Simulation summary

Crystal & Symmetry & Case & Theory & Remark & Result \\
\hline
rutile TiO₂ & P4₂/mnm & cobalt atom occupying a titanium lattice site, charge -2, spin 3/2, about D2h symmetry, nucleus: O with 2 Ti at 1.87 to 1.88 Å and 1 Co at 2.05 Å, 2.05 Å from the atom with the most spin, mean of 2 alike & DD-PBE0 on HSE06 geometries & - & isotropic ¹⁷O hyperfine coupling a -13.6 MHz; axial ¹⁷O hyperfine coupling b (A∥ = a + 2b) -1.31 MHz; quadrupole coupling eQVzz/h of ¹⁷O -1.82 MHz; net spin on the atom (in its Voronoi cell) 0.030 electrons \\
4H-SiC & - & arsenic–nitrogen defect pair (As_Si–Nᵢ), lowest formation energy configuration for each q & DFT (r2SCAN) & not checked against measurements & relaxation volume (charge 0) 12.3 Å³; slope of the formation energy with tensile biaxial strain in the (001) plane (charge 0) -434 meV/%; slope of the formation energy with tensile strain under uniaxial stress along [100] (charge 0, minimum over orientations) -247 meV/%; slope of the formation energy with tensile strain under uniaxial stress along [100] (charge 0, maximum over orientations) -57 meV/% \\